Task: estimate the r²SCAN-D4//PBE0-D3(BJ) result for the gas-phase reaction SiI3OCH(CH2N(CH3)2)(CH3) → SiI2OCH(CH2N(CH3)2)(CH3) + I.
Answer: ΔH_rxn at 298 K 234.9 kJ mol⁻¹

Task: estimate the ωB97M-V//PBE0-D3(BJ) result for the gas-phase reaction Al(C2H5)2(dmap) → Al(CH3N(CH2)CH2CH(CH3)O)(C2H5) + C2H6 (dmap: 1-dimethylamino-2-propoxide) (remark: not checked against measurements).
Answer: ΔH_rxn at 298 K 95.9 kJ mol⁻¹

Task: estimate the CCSD(T)//PBE0-D3(BJ) result for the gas-phase reaction WBr5 → WBr4 + Br (remark: not checked against measurements; spin-orbit coupling is treated only roughly).
Answer: ΔH_rxn at 298 K 193.2 kJ mol⁻¹

Q: What does r²SCAN-D4//PBE0-D3(BJ) give for the gas-phase reaction Te(tBu)2 + H2O → Te(tBu)(OH) + isobutane (remark: not checked against measurements)?
A: The heat of reaction at 298 K (ΔH, negative if exothermic) is 8.8 kJ mol⁻¹.

Task: estimate the ωB97M-V//PBE0-D3(BJ) result for the gas-phase reaction Al(CH3)ClI → AlCl + CH3I (remark: not checked against measurements).
Answer: ΔH_rxn at 298 K 250.6 kJ mol⁻¹

Task: estimate the PBE0-D3(BJ)//ωB97X-D3(BJ) result for the gas-phase ligand exchange Mo(N(CH3)2)4 + Al(CH3)2Cl → Mo(N(CH3)2)3Cl + Al(N(CH3)2)(CH3)2 (remark: not checked against measurements).
Answer: heat of reaction ΔH at 298 K 10.7 kJ mol⁻¹

Q: What does r²SCAN-D4//PBE0-D3(BJ) give for the gas-phase reaction Al(EtCp)Cl2 → AlCl2 + EtCp (remark: not checked against measurements)?
A: The ΔH_rxn at 298 K is 314.9 kJ mol⁻¹.

Q: What does PBE0-D3(BJ) give for the gas-phase reaction HfCp2Cl2 + H2O → HfCpCl2(OH) + CpH (remark: not checked against measurements)?
A: The heat of reaction at 298 K (ΔH, negative if exothermic) is 14.7 kJ mol⁻¹ and the reaction entropy at 298 K and 1 bar is 59 J/(mol K).

Q: What does PW6B95-D3(BJ)//ωB97X-D3(BJ) give for the addition MoO₂I₂(g) + SiH₂Cl₂(g) → MoO(SiH₂ClO)ClI₂(g) (remark: not checked against measurements)?
A: The heat of reaction ΔH at 298 K is -26.5 kJ mol⁻¹.

Q: What does r²SCAN-D4//PBE0-D3(BJ) give for the gas-phase reaction Te(OEt)2 + NH3 → Te(NH2)(OEt) + EtOH (remark: not checked against measurements)?
A: The heat of reaction at 298 K (ΔH, negative if exothermic) is 12.1 kJ mol⁻¹.

Q: What does CCSD(T)//PBE0-D3(BJ) give for the gas-phase reaction Y(OtBu)3 + H2O → Y(OH)(OtBu)2 + tBuOH (remark: not checked against measurements)?
A: The heat of reaction at 298 K (ΔH, negative if exothermic) is 12.1 kJ mol⁻¹.

Q: What does CCSD(T)//ωB97X-D3(BJ) give for the vapor-phase ligand metathesis of MoCl₄ with Si₂H₆ giving MoHCl₃ and SiH₃SiH₂Cl (remark: not checked against measurements)?
A: The heat of reaction ΔH at 298 K is 17.5 kJ mol⁻¹.

Q: What does CCSD(T)//PBE0-D3(BJ) give for the gas-phase reaction SiHCl3 + H2O → SiHCl2(OH) + HCl?
A: The heat of reaction at 298 K (ΔH, negative if exothermic) is -19.7 kJ mol⁻¹.

Q: What does rev-vdW-DF2//PBE0-D3(BJ) give for the gas-phase reaction Ru(acac)3 → Ru(acac)2(CH3) + CH3C(O)CHCO (acac: acetylacetonate) (remark: not checked against measurements)?
A: The ΔH_rxn at 298 K is 227.5 kJ mol⁻¹.

Q: What does r²SCAN-D4//ωB97X-D3(BJ) give for the gas-phase silylation SiHCl3 + SiHCl3 → SiHCl2SiCl3 + HCl (remark: not checked against measurements)?
A: The heat of reaction ΔH at 298 K is 97.7 kJ mol⁻¹.

Task: estimate the CCSD(T)//PBE0-D3(BJ) result for the gas-phase reaction MoF6 + NH3 → MoF5(NH2) + HF (remark: not checked against measurements).
Answer: heat of reaction at 298 K (ΔH, negative if exothermic) 9.5 kJ mol⁻¹

Q: What does ωB97M(2)//PBE0-D3(BJ) give for the gas-phase reaction Ta(NMe2)5 + HF → TaF(NMe2)4 + HNMe2 (remark: not checked against measurements)?
A: The heat of reaction at 298 K (ΔH, negative if exothermic) is -107.2 kJ mol⁻¹.

Task: estimate the CCSD(T)//PBE0-D3(BJ) result for the gas-phase reaction RhCl(CO)2 + SiH4 → RhH(CO)2 + SiH3Cl (remark: not checked against measurements).
Answer: heat of reaction at 298 K (ΔH, negative if exothermic) 2.8 kJ mol⁻¹

Q: What does r²SCAN-D4//PBE0-D3(BJ) give for the gas-phase reaction Al(OEt)3 → AlH(OEt)2 + MeCHO (remark: not checked against measurements)?
A: The heat of reaction at 298 K (ΔH, negative if exothermic) is 189.6 kJ mol⁻¹.

Q: What does ωB97M-V//PBE0-D3(BJ) give for the gas-phase reaction Zn(C2H5)(dmap) → Zn(C2H5) + dmap (dmap: 1-dimethylamino-2-propoxide) (remark: not checked against measurements)?
A: The ΔH_rxn at 298 K is 407.6 kJ mol⁻¹.

Q: What does r²SCAN-D4//PBE0-D3(BJ) give for the gas-phase reaction cyclo[CH2CH2CH2CHCH] → cyclo[CH2CHCH2CHCH] + H (remark: not checked against measurements)?
A: The ΔH_rxn at 298 K is 377.0 kJ mol⁻¹.

Task: estimate the r²SCAN-D4//PBE0-D3(BJ) result for the gas-phase reaction Ga(NEtMe)3 → GaH(NEtMe)2 + MeN=CHMe (remark: not checked against measurements).
Answer: heat of reaction at 298 K (ΔH, negative if exothermic) 85.3 kJ mol⁻¹

Q: What does PW6B95-D3(BJ)//ωB97X-D3(BJ) give for the vapor-phase conversion of Ru(CO)₃ into RuH(NH₂)(CO)₃ via NH₃ oxidative addition (remark: the same calculation in ωB97M-V missed its lab check on transition metals' reaction enthalpies)?
A: The heat of reaction ΔH at 298 K is -108.6 kJ mol⁻¹.

Q: What does optB88-vdW//PBE0-D3(BJ) give for the gas-phase reaction Al(N(CH3)2)I2 → AlI2 + N(CH3)2 (remark: not checked against measurements)?
A: The ΔH_rxn at 298 K is 345.4 kJ mol⁻¹.

Q: What does PBE0-D3(BJ)//ωB97X-D3(BJ) give for the gas-phase protolysis RhCp(CO)2 + N2H4 → Rh(NH2NH)(CO)2 + CpH (remark: the same calculation in ωB97M-V missed its lab check on transition metals' reaction enthalpies)?
A: The heat of reaction ΔH at 298 K is 89.3 kJ mol⁻¹.

Q: What does ωB97M-V//PBE0-D3(BJ) give for the gas-phase reaction GeH3(vinyl) → GeH4 + C2H2 (remark: not checked against measurements)?
A: The heat of reaction at 298 K (ΔH, negative if exothermic) is 158.2 kJ mol⁻¹, the Gibbs free energy of reaction at 298 K and 1 bar is 123 kJ mol⁻¹, the Gibbs free energy of reaction at 500 K and 1 bar is 99 kJ mol⁻¹ and the Gibbs free energy of reaction at 700 K and 1 bar is 74 kJ mol⁻¹.

Task: estimate the ωB97M(2)//PBE0-D3(BJ) result for the gas-phase reaction GaH2(OMe) → GaH3 + HCHO (remark: not checked against measurements).
Answer: heat of reaction at 298 K (ΔH, negative if exothermic) 151.2 kJ mol⁻¹

Task: estimate the r²SCAN-D4//ωB97X-D3(BJ) result for the vapor-phase ligand metathesis of Nb(CH₃)₃Cl₂ with Si₂H₆ giving NbH(CH₃)₂Cl₂ and CH₃SiH₂SiH₃ (remark: not checked against measurements).
Answer: heat of reaction ΔH at 298 K -5.8 kJ mol⁻¹

Q: What does ωB97M(2)//PBE0-D3(BJ) give for the gas-phase reaction CoCl2 → CoCl + Cl?
A: The ΔH_rxn at 298 K is 404.0 kJ mol⁻¹.

Task: estimate the CCSD(T)//PBE0-D3(BJ) result for the gas-phase reaction B(OiPr)3 → BH(OiPr)2 + Me2CO (remark: not checked against measurements).
Answer: heat of reaction at 298 K (ΔH, negative if exothermic) 176.4 kJ mol⁻¹

Q: What does r²SCAN-D4//PBE0-D3(BJ) give for the gas-phase reaction SiBr3N(CH3)2 → CH3NCH2 + SiHBr3 (remark: not checked against measurements)?
A: The ΔH_rxn at 298 K is 165.9 kJ mol⁻¹.

Task: estimate the CCSD(T)//ωB97X-D3(BJ) result for the vapor-phase conversion of AlH(CH₃)₂ and CH₃ into Al(CH₃)₂ and CH₄ by an abstraction mechanism.
Answer: heat of reaction ΔH at 298 K -78.5 kJ mol⁻¹